Calculations on CH₃CH(CH₃)OH(ads) on Ru(0001) with an initial EtCp coverage of 1.9 per nm² (1.59 nm² surface supercell) with rev-vdW-DF2 yield a d_min(O–Ru), adsorbate O to surface Ru of 2.37 Å, a d_max(C-C) within the adsorbate of 1.52 Å and a carbon–oxygen bond length in the adsorbate of 1.46 Å.